DFT results

- CaRb2Se4Zn2 (010) [C2/m], film thickness 6.2 Å: HSE06 calculated direct gap E_g,dir 1.350 eV